Computed values

1. (10-10) wurtzite AlP surface (P6_3mc, No. 186), 10.1 Å thick: AM05 electron affinity 3.84 eV